Formula & System & Method & Remark & Displacement threshold energy Ed for creating a stable defect of any kind [eV] & Minimum recoil energy to create a vacancy–interstitial pair of either the recoiling atom or another atom [eV] \\
\hline
ordered In0.5Ga0.5As & primary knock-on arsenic atom, CuAu-ordered zinc blende, struck atom bonded to 2 Ga and 2 In, 144-atom supercell at 0 K, kick about 3° off [-1-1-1] and 2° off the nearest bond, aimed 0.1 Å wide of the In atom 2.6 Å ahead & r2SCAN molecular dynamics & not checked against measurements & 11.4 & 11.4 \\